According to r²SCAN, Sc5As4Te (Immm, orthorhombic) has a hyperbolic spectral bandwidth Δ(ħω) of 0.00 eV and an interband ε2 averaged over 800–2500 nm of 6.6.

At the r²SCAN level, Sc2RuPdC (P4/mmm, tetragonal) shows a hyperbolic spectral bandwidth Δ(ħω) of 0.00 eV and an interband ε2 averaged over 800–2500 nm of 25.

According to r²SCAN, Sr2CuAu4Zn3 (P-4m2, tetragonal) has a hyperbolic spectral bandwidth Δ(ħω) of 0.00 eV and an interband ε2 averaged over 800–2500 nm of 33.

At the r²SCAN level, Sc4SbSe2 (Cmcm, orthorhombic) shows a hyperbolic spectral bandwidth Δ(ħω) of 0.00 eV and an interband ε2 averaged over 800–2500 nm of 27.

At the r²SCAN level, Zr4IrSi (P4/mcc, tetragonal) shows a hyperbolic spectral bandwidth Δ(ħω) of 0.00 eV and an interband ε2 averaged over 800–2500 nm of 44.

At the r²SCAN level, HfNi3Pt4 (I4/mmm, tetragonal) shows a hyperbolic spectral bandwidth Δ(ħω) of 0.00 eV and an interband ε2 averaged over 800–2500 nm of 59.

At the r²SCAN level, LaY4Cu5 (P4/mmm) shows a hyperbolic spectral bandwidth Δ(ħω) of 0.00 eV and an interband ε2 averaged over 800–2500 nm of 30.

According to r²SCAN, La2RuAgIn (P21/m, monoclinic) has a hyperbolic spectral bandwidth Δ(ħω) of 0.00 eV and an interband ε2 averaged over 800–2500 nm of 40.

At the r2SCAN+rVV10 level, SrMgSb2 (P4/nmm) shows a hyperbolic spectral bandwidth Δ(ħω) of 1.38 eV and an interband ε2 averaged over 800–2500 nm of 5.0.

According to r²SCAN, Ca5PdAu2 (Pbam, orthorhombic) has a hyperbolic spectral bandwidth Δ(ħω) of 0.00 eV and an interband ε2 averaged over 800–2500 nm of 35.

According to r²SCAN, Ca2Pd7InP3 (I-4m2, tetragonal) has a hyperbolic spectral bandwidth Δ(ħω) of 0.04 eV and an interband ε2 averaged over 800–2500 nm of 34.

According to r²SCAN, NiZn8Ga2 (C2/m, monoclinic) has a hyperbolic spectral bandwidth Δ(ħω) of 0.00 eV and an interband ε2 averaged over 800–2500 nm of 68.

According to r²SCAN, LaRuZn (P-62m) has a hyperbolic spectral bandwidth Δ(ħω) of 0.00 eV and an interband ε2 averaged over 800–2500 nm of 52.

According to r²SCAN, Y3Pt2Zn (P4/mmm) has a hyperbolic spectral bandwidth Δ(ħω) of 0.00 eV and an interband ε2 averaged over 800–2500 nm of 35.

According to r²SCAN, LaIrGeP (P4/nmm, tetragonal) has a hyperbolic spectral bandwidth Δ(ħω) of 0.00 eV and an interband ε2 averaged over 800–2500 nm of 5.1.

At the r²SCAN level, ErFe4B (P6/mmm, hexagonal) shows a hyperbolic spectral bandwidth Δ(ħω) of 0.00 eV and an interband ε2 averaged over 800–2500 nm of 39.